OFR2 predicts that GaAlAu₂Ba (Pmm2, no. 25) (1/1 superlattice) (remark: doubtful: differences from other cells or methods may come from unequal k-meshes, smearings or other settings) has a mean density of states in a window of roughly ±0.4 eV centred on E_F of 0.544 states/eV per atom.

GLLB-SC predicts that PbO (Pmn2₁, no. 31) (remark: doubtful) has an electron band mass of 0.34 m₀.

DFT (PBEsol) predicts that In₂Al₂CuNiCo₂ (Pm, no. 6) (2/2 superlattice) has a total magnetic moment per atom of 0.00 μB/atom.

r²SCAN+rVV10 gives NiPtAu2Ag4 (Pm) (1 + 1 superlattice) (remark: doubtful: it includes the strain energy of another functional's geometry) an enthalpy of formation of 0.05 eV/atom.